{"compound": "(0 0 1) La3NPSb surface", "space_group": "P21/m, #11", "system": "d_slab = 9.2 Å", "method": "r2SCAN", "ionization potential [eV]": 2.89}
{"compound": "hafnium rhenium oxide (Hf9Re4O3)", "space_group": "P63/mmc, #194", "system": "neutral hafnium-on-rhenium antisite defect (Hf_Re) (next to 6 Hf and 6 Re), 32-atom supercell, elemental reference states", "method": "r2SCAN", "E_f [eV]": 0.38}
{"compound": "GaO", "space_group": "Immm", "system": "(010) surface, 4.0 Å film", "method": "HSE06", "mean nearest-neighbour (NN) spacing [angstrom]": 1.902, "film thickness measured between the outermost atomic centers [angstrom]": 2.054, "minimum nearest-neighbour distance [angstrom]": 1.902}
{"compound": "nickel hafnium arsenide (NiHfAs2)", "space_group": "P4/nmm, #129", "method": "PBEsol", "heat of formation [eV atom⁻¹]": -0.72}
{"compound": "(11-20) hexagonal perovskite Cl3CsV surface", "system": "d_slab = 10.8 Å", "method": "PBEsol", "remark": "not the ground state", "surface energy γ [J/m²]": 0.18}
{"compound": "potassium niobium chloride (K2NbCl6)", "space_group": "P-3m1, #164", "method": "LDA", "cell volume per atom [A^3/atom]": 23.4}
{"compound": "monoclinic Gd2O3", "system": "cerium incorporated on the gadolinium sublattice (Ce_Gd) (site 2 of 3), substitution level 1/12", "method": "PET-OMat-S (machine-learned potential)", "substitution energy E_sub [eV]": 0.28}
{"compound": "Fe2CoPt7Ni4", "space_group": "P4mm", "method": "SevenNet-l3i5 (machine-learned potential)", "heat of formation [eV atom⁻¹]": -0.11}
{"compound": "PdCuO2", "space_group": "R-3m", "method": "PBEsol+DMFT", "long-time d-shell moment in the paramagnet (maximum over sites) [μB]": 0.616, "highest instantaneous on-site magnetic moment of the d electrons [μB]": 1.076, "quasiparticle mass enhancement": 2.153}
{"compound": "intermetallic Ga2Al", "space_group": "P4/mmm, #123", "system": "indium incorporated on the gallium sublattice (In_Ga), substitution level 1/36", "method": "LDA", "remark": "doubtful: it includes the strain energy of another functional's geometry", "substitution energy E_sub [eV]": 0.21}
{"compound": "HgSSeZn", "space_group": "R3m, #160", "system": "neutral vacant sulfur site (Va_S), 28-atom supercell, elemental reference states", "method": "SevenNet-l3i5 (machine-learned potential)", "E_f [eV]": 1.55}
{"compound": "niobium indium antimonide (Nb12InSb3)", "space_group": "Pmmm, #47", "system": "neutral carbon interstitial defect (C_i), 32 atoms per supercell", "method": "LDA", "remark": "doubtful: the average over energy may be far from the value at the Fermi level itself, and can even change the other way", "DOS near EF (about ±0.4 eV) [states/eV per atom]": 0.742}
{"compound": "yttrium ruthenium silicide (YRuSi)", "space_group": "P4/nmm, #129", "system": "(1 0 0) facet, d_slab = 14.6 Å", "method": "r2SCAN+SOC", "remark": "doubtful: it includes the strain energy of another functional's geometry", "surface energy γ [J/m²]": 1.80}
{"compound": "(1 0 0) intermetallic BaGa3Al surface", "space_group": "I4mm, #107", "system": "d_slab = 9.1 Å", "method": "HSE06", "DOS near EF (about ±0.2 eV) [states/eV per atom]": 0.470}
{"compound": "nickel silicide (Ni2Si)", "space_group": "P-62m, #189", "system": "(10-10) facet, d_slab = 5.5 Å", "method": "PBEsol", "DOS near EF (about ±0.2 eV) [states/eV per atom]": 0.709}
{"compound": "Y2ZnGe", "space_group": "C2/m", "method": "r2SCAN", "bulk elastic modulus [GPa]": 72}
{"compound": "iron bismuth hafnium oxide (FeBi2HfO6)", "space_group": "P21/c, #14", "system": "(0 1 0) facet, d_slab = 12.0 Å", "method": "AM05", "work function Φ [eV]": 3.84}
{"compound": "Sr2Pd4P3", "space_group": "I-4m2", "system": "Cl substituting for P (4-fold site), 1 in 15", "method": "r2SCAN", "unit-cell edge length a [angstrom]": 4.230, "cell parameter along the c axis [angstrom]": 19.35, "average distance from the impurity site to the 4 nearest atoms [angstrom]": 2.563, "relative change in mean atomic volume [%]": 1.018}
{"compound": "tin sulfide (SnS2)", "space_group": "I41/amd, #141", "system": "lutetium incorporated on the tin sublattice (Lu_Sn), substitution level 1/8", "method": "PBEsol", "unit-cell edge length a [angstrom]": 7.324, "cell parameter along the c axis [angstrom]": 10.42, "average distance from the impurity site to the 6 nearest atoms [angstrom]": 2.665, "relative change in mean atomic volume [%]": 0.950}
{"compound": "(11-20) CdMgSTe surface", "space_group": "R3m, #160", "system": "d_slab = 8.6 Å", "method": "HSE06", "E_vac − E_CBM [eV]": 3.49}
{"compound": "intermetallic LaIr3Zn2", "space_group": "P6/mmm, #191", "system": "neutral interstitial zinc (Zn_i), 36-atom supercell, elemental reference states", "method": "PBEsol", "E_f [eV]": -0.31}
{"compound": "mercury zinc sulfide (Hg2Zn3S5)", "space_group": "Imm2, #44", "system": "(1 0 0) facet, d_slab = 7.8 Å", "method": "r2SCAN", "ionization potential [eV]": 6.17}
{"compound": "(1 0 0) intermetallic Ti2Pt3Zn surface", "space_group": "C2/m, #12", "system": "d_slab = 12.3 Å", "method": "PBEsol", "net magnetization [μB per atom]": 0.02}
{"compound": "PdNiGe", "space_group": "P4/nmm", "method": "SevenNet-l3i5 (machine-learned potential)", "cell volume per atom [A^3/atom]": 13.9}
{"compound": "intermetallic Sr2Pd3CuZn4", "space_group": "P-4m2, #115", "method": "vdW-DF-cx", "remark": "doubtful: it includes the strain energy of another functional's geometry", "heat of formation [eV atom⁻¹]": -0.44}
{"compound": "AlIn3P3Sb", "space_group": "Pm, #6", "method": "evGW0@r2SCAN", "computed largest energy gap near the Fermi level [eV]": 0.509, "computed energy gap between occupied and unoccupied states [eV]": 0.509}
{"compound": "iron boride (FeB)", "space_group": "Cmcm, #63", "system": "silver incorporated on the iron sublattice (Ag_Fe), substitution level 1/12", "method": "HSE06", "DOS near EF (about ±0.4 eV) [states/eV per atom]": 0.205, "spin polarization ratio near the Fermi energy [%]": -26.11, "M_tot per cell [μB]": 31.82, "largest local magnetic moment (spin contribution) [μB]": 3.109}
{"compound": "(1 0 0) intermetallic W2Mo surface", "space_group": "I4/mmm, #139", "system": "d_slab = 11.0 Å", "method": "r2SCAN+SOC", "surface energy γ [J/m²]": 4.10}
{"compound": "(1 0 0) intermetallic AgCu3 surface", "space_group": "P4/nmm, #129", "system": "d_slab = 5.5 Å", "method": "r2SCAN", "DOS near EF (about ±0.2 eV) [states/eV per atom]": 0.320}
{"compound": "intermetallic SrPdZnGa2", "space_group": "I-4m2, #119", "method": "HSE06", "DOS near EF (about ±0.4 eV) [states/eV per atom]": 0.406}
{"compound": "vanadium indium aluminum carbide (V4InAlC2)", "space_group": "P-6m2, #187", "system": "neutral vacant carbon site (Va_C), 32 atoms per supercell", "method": "r2SCAN+SOC", "DOS near EF (about ±0.4 eV) [states/eV per atom]": 0.651}
{"compound": "Pt3Se4Te2", "system": "sheet", "method": "LDA", "remark": "doubtful", "E_vac − E_CBM [eV]": 4.22}